Simulation summary

With r2SCAN+U, we obtain for Y2MgNiO6 (yttrium magnesium nickel oxide) [No. 148] a bulk modulus K of 164 GPa. With r2SCAN+rVV10, we obtain for a neutral vacant Cd site in rock-salt CdS [No. 225] a M_tot(with vacancy) − M_tot(pristine) of 0.00 μ_B. With r2SCAN+rVV10, we obtain for CsTi8Sb9 (cesium titanium antimonide) [No. 187] a bulk modulus K of 73 GPa. Calculations on ZnSiTeO6 [No. 102] with r2SCAN yield a CB to CB+1 separation ΔE at the CBM k-point of 1.39 eV, a smallest separation ΔE_min to the next band for near-edge hole states of 0.00 eV, a minimum eigenvalue of the hole effective-mass tensor of 1.37 m0, a hole effective mass in the heaviest direction of 3.51 m0, a splitting between the spin-up and spin-down valence band maxima of 0.00 eV and a vertical energy spacing from the valence band edge to the next band below of 0.41 eV. With r2SCAN, we obtain for V3NiO (vanadium nickel oxide) [No. 63] (spin-unpolarized) a crystallographic density Dx of 6.85 g/cm^3, an E_coh per atom of 5.16 eV per atom and a density of states at the Fermi level of 0.784 per eV per atom. With HSE06, we obtain for TiGeO3 [No. 148] a computed Eg (direct) of 2.54 eV and a computed Eg^SOC of 2.07 eV. With HSE06, we obtain for RbLiCN2 [No. 129] a computed Eg (direct) of 4.47 eV. With r2SCAN, we obtain for KNaUSiO6 [No. 84] a bulk modulus K of 73 GPa.